Calculations on alpha-quartz SiO2 [P3121] with PET-OMat-S (machine-learned potential) yield a lowest optical phonon frequency at Γ (imaginary shown as negative) of 118.2 cm⁻¹.